[PBEsol+D3] AgGaHg2Te4 (I-42m), +1.2% biaxial strain parallel to (001): mean atomic volume = 31 Å³/atom
[GGA-PBEsol] CaSi2Zn2 (P6_3/mmc) (remark: doubtful): density of states within about 0.2 eV of the Fermi energy = 0.451 states/eV per atom
[r²SCAN] Mg2RaS2Te (Immm), at the lattice parameters of RaMg2SeS2: lowest ω_opt(Γ) (< 0 if imaginary) = 37.51 1/cm, direction-averaged optical dielectric constant = 5.316, static refractive index n(0) averaged over directions = 2.306
[HSE06] Cs2F6NaZn (Fm-3m), external pressure of 4 GPa: mean atomic volume = 16 Å³/atom
[HSE06] Cd3AlGa2Sb3Te3 (Cm): theoretical density = 5.423 g/cm^3, average nearest-neighbour interatomic distance = 2.706 Å, cell parameter a = 7.714 Å, cell length b = 13.36 Å, c lattice constant = 7.871 Å, lattice angle β of the conventional cell = 109.1 deg
[rVV10] InS3Si (P-31m), -0.5% biaxial strain parallel to (0001) (remark: without LO-TO splitting): highest-frequency Γ mode without LO–TO splitting = 552 1/cm
[r²SCAN] AsGa3InP3 (R3m), -1.5% biaxial (0001) strain at constant perpendicular cell length: total energy per atom referenced to zero strain = 6.072 meV per atom, ⟨σ_∥⟩ (tension positive) = -3.025 GPa
[N12] rock-salt CTa (Fm-3m), uniaxial [111] strain of +3%: density of states within about 0.2 eV of the Fermi energy = 0.308 states/eV per atom, average Fermi velocity = 9.511 10⁵ m/s, tension-positive uniaxial stress = 13.89 GPa